Simulation summary

the reaction IrO(cod)* → Ir(cod)* + O* on Ir(111), cod: 1,5-cyclooctadiene
functional: rev-vdW-DF2
length of the breaking Ir-O bond in the transition state: 2.33 Å
magnitude of the TS imaginary frequency with the slab atoms held fixed: 49 cm⁻¹
Q_ads^TS (Bader, net): -0.29 e
ΔZPE‡ (forward): -0.04 eV